Calculated properties

Within HSE06-D3//r2SCAN+rVV10, Sc(MeCp)3 adsorbed on α-cristobalite SiO2(101) with 4.9 single silanols per nm² (molecular adsorption, coverage 0.61 nm⁻²) (remark: the same calculation in r2SCAN+rVV10 missed its lab check; partly dissociated, with a bond stretched by over 18%) is found to have a ΔE_ads (negative means binding) of -1.23 eV.

Within r2SCAN+rVV10, tricarbonyl(1,3-cyclohexadiene)ruthenium adsorbed on hydroxylated monoclinic HfO2(-111), with 2.3 terminal OH and 2.3 bridging OH per nm² (molecular adsorption, coverage 0.76 nm⁻²) (remark: not checked against measurements) is found to have a ΔE_ads (negative means binding) of -1.07 eV.

Within CCSD(T)-corrected RPA+rSE//r2SCAN+rVV10, HCl on Si(100)-(2×1) where every dimer carries one NH2 on one atom and one H on the other, the NH2 always on the same side of the row (molecular adsorption, coverage 0.85 nm⁻²) (remark: not checked against measurements; at best metastable, as a reacted form is lower in r2SCAN+rVV10) is found to have a ΔE_ads (negative means binding) of -0.22 eV.

SiCl2 adsorbed on Ru(0001) already carrying 15.7 Si adatoms per square nanometre (slab area 1.02 × 10⁻¹⁴ cm² per cell) was studied in optB88-vdW//rev-vdW-DF2 (remark: the same calculation in rev-vdW-DF2 missed its lab check on clean surfaces; the layer is metastable), where its binding energy to the surface (negative if bound) equals -2.05 eV and its change in adsorption energy relative to the clean surface (positive = weaker binding) equals 1.21 eV.

Within rev-vdW-DF2//r2SCAN+rVV10, SiHCl3 on a-Si3N4 with 4.3 NH2 and 4.3 NH per nm² (molecular adsorption, coverage 0.86 nm⁻²) (remark: not checked against measurements; one small patch, and a learned potential made the glass; the surface is metastable, as it has a lower form) is found to have a ΔE_ads (negative means binding) of -0.72 eV.

Within ωB97M-V//r2SCAN+rVV10, SiMeCl3 adsorbed on fluorinated α-Al2O3(0001), with 15.3 bridging F per nm² (molecular adsorption, coverage 0.73 nm⁻²) (remark: not checked against measurements) is found to have a ΔE_ads (negative means binding) of -0.36 eV.

Within RPA@PBEsol//r2SCAN+rVV10, adsorbed Cl atom on the bare (110) surface of molybdenum (coverage of 0.89 nm⁻²) (remark: not checked against measurements) is found to have a ΔE_ads (negative means binding) of -3.99 eV.